First-principles data

Nb2N in P-31m, vacancy-mediated migration of vanadium, on Nb's site, paired with a vacancy of Nb / PBEsol on r2SCAN geometries (remark: not checked against measurements) / vacancy–solute binding energy, positive for attraction: 0.14 eV
NbC in Fm-3m, Mn migration by the vacancy mechanism, on Nb's site, paired with a vacancy of Nb / PBEsol on r2SCAN geometries (remark: not checked against measurements; the ideal crystal is unstable in this method) / vacancy–solute binding energy, positive for attraction: 0.18 eV
Ta2C in P-3m1, vacancy-mediated migration of zinc, on Ta's site, paired with a vacancy of Ta / RPBE on r2SCAN geometries (remark: not checked against measurements) / vacancy–solute binding energy, positive for attraction: 0.85 eV
NbN in P-6m2, vacancy-mediated migration of sodium, on Nb's site, paired with a vacancy of Nb / RPBE on r2SCAN geometries (remark: not checked against measurements; a structure wasn't relaxed in its final electronic state) / vacancy–solute binding energy, positive for attraction: 0.66 eV
IrAl in Pm-3m, vacancy-mediated migration of copper, on Ir's site, paired with a vacancy of Ir / RPBE on r2SCAN geometries (remark: not checked against measurements; may not be converged with the cell's size) / vacancy–solute binding energy, positive for attraction: -0.11 eV
ZrSi2 in Cmcm, vacancy-mediated migration of lanthanum, on Si's site, paired with a vacancy of Si, axes c < a < b / PBEsol on r2SCAN geometries (remark: not checked against measurements) / vacancy–solute binding energy, positive for attraction: 2.59 eV
HfC in Fm-3m, Y migration by the vacancy mechanism, on Hf's site, paired with a vacancy of Hf / r2SCAN meta-GGA (remark: not checked against measurements) / vacancy–solute binding energy, positive for attraction: 0.82 eV
Ru2Al3 in I4/mmm, vacancy-mediated migration of antimony, on Al's site, paired with a vacancy of Al / RPBE on r2SCAN geometries (remark: not checked against measurements) / vacancy–solute binding energy, positive for attraction: 0.67 eV
Mo2C in Pbcn, vacancy-mediated migration of gold, on Mo's site, paired with a vacancy of Mo, axes a < c < b / r2SCAN meta-GGA (remark: not checked against measurements) / vacancy–solute binding energy, positive for attraction: 0.57 eV
ScAl in Pm-3m, Y migration by the vacancy mechanism, starting from Y on Al's site and a vacancy of Al, whose lowest pair has Y moved to Sc's site / optB86b-vdW on r2SCAN geometries (remark: not checked against measurements; the host rearranges differently round the pair and the lone vacancy) / vacancy–solute binding energy, positive for attraction: 0.59 eV
AuAl2 in Fm-3m, vacancy-mediated migration of cadmium, on Al's site, paired with a vacancy of Al / RPBE on r2SCAN geometries (remark: not checked against measurements) / vacancy–solute binding energy, positive for attraction: 0.08 eV
RuAl in Pm-3m, vacancy-mediated migration of lanthanum, starting from La on Ru's site and a vacancy of Ru, whose lowest pair has La moved to Al's site / RPBE on r2SCAN geometries (remark: not checked against measurements; the host rearranges differently round the pair and the lone vacancy) / vacancy–solute binding energy, positive for attraction: 0.77 eV
Ti2N in P4_2/mnm, vacancy-mediated migration of bismuth, on Ti's site, paired with a vacancy of Ti / optB86b-vdW on r2SCAN geometries (remark: not checked against measurements; the host rearranges differently round the pair and the lone vacancy) / vacancy–solute binding energy, positive for attraction: 2.85 eV
HfN in Fm-3m, vacancy-mediated migration of bismuth, on N's site, paired with a vacancy of N / RPBE on r2SCAN geometries (remark: not checked against measurements) / vacancy–solute binding energy, positive for attraction: 0.40 eV
TiC in Fm-3m, vacancy-mediated migration of cadmium, on C's site, paired with a vacancy of C / r2SCAN meta-GGA (remark: not checked against measurements) / vacancy–solute binding energy, positive for attraction: 0.13 eV
TaN in P-62m, Ti migration by the vacancy mechanism, on Ta's site, paired with a vacancy of Ta / optB86b-vdW on r2SCAN geometries (remark: not checked against measurements; may not be converged with the cell's size) / vacancy–solute binding energy, positive for attraction: -0.19 eV